amorphous Ga-Zn oxide (Ga:Zn = 1:5), Ga atom (bonded to 4 O; 3.69 Å from the defect) at an O vacancy (charge 0; the missing O was bonded to 4 Zn; nearest metals Zn at 1.5 Å, Zn at 1.8 Å, Zn at 1.9 Å, Zn at 2.5 Å and Zn at 3.3 Å)
functional: DFT-r2SCAN
remark: not checked against measurements; a learned potential made the glass; with the core hole its sign may differ
initial-state Ga 1s core-level shift (CLS) from the mean Ga binding energy in the defect-free film: 0.31 eV
defect-induced initial-state shift in the Ga 1s binding energy of the same atom: 0.11 eV

amorphous In-Ga-Zn-O (In:Ga:Zn = 3:2:1), Ga atom (bonded to 5 O; to 4 O without the defect; 2.61 Å from the defect) at interstitial H (charge +1; as a hydroxyl; nearest metals Ga at 2.5 Å, In at 2.6 Å, Ga at 2.6 Å, In at 2.7 Å and In at 2.8 Å)
functional: DFT-r2SCAN
remark: not checked against measurements; a learned potential made the glass; without the cell's charged background, about 0.2 eV higher per unit of positive charge; with the core hole its sign may differ
initial-state Ga 1s core-level shift (CLS) from the mean Ga binding energy in the defect-free film: -0.18 eV
defect-induced initial-state shift in the Ga 1s binding energy of the same atom: 0.00 eV

amorphous In-Ga-Zn-O (In:Ga:Zn = 3:1:2), Ga atom (bonded to 5 O; 3.53 Å from the defect) at interstitial H (charge -1; as a hydroxyl; nearest metals Ga at 2.3 Å, Zn at 2.5 Å, In at 2.6 Å, In at 2.8 Å and Zn at 2.8 Å)
functional: DFT-r2SCAN
remark: not checked against measurements; a learned potential made the glass; it may ionize in a larger cell; metals trap two of the electrons, and in HSE06 such forms are almost never as stable as charge +1; without the cell's charged background, about 0.2 eV higher per unit of positive charge; with the core hole its sign may differ
initial-state Ga 1s core-level shift (CLS) from the mean Ga binding energy in the defect-free film: 0.14 eV
defect-induced initial-state shift in the Ga 1s binding energy of the same atom: 0.06 eV

amorphous In-Ga-Zn oxide (In:Ga:Zn = 1:4:1), Ga atom (bonded to 4 O; 3.21 Å from the defect) at an O vacancy holding two H (charge +2; as one H on metal and a hydroxyl; the missing O was bonded to 1 In, 1 Ga and 1 Zn; nearest metals Ga at 2.0 Å, In at 2.2 Å, Zn at 2.2 Å, Ga at 3.2 Å and Ga at 3.8 Å)
functional: DFT-r2SCAN
remark: not checked against measurements; a learned potential made the glass; without the cell's charged background, about 0.2 eV higher per unit of positive charge; with the core hole its sign may differ
initial-state Ga 1s core-level shift (CLS) from the mean Ga binding energy in the defect-free film: -0.07 eV
defect-induced initial-state shift in the Ga 1s binding energy of the same atom: 0.18 eV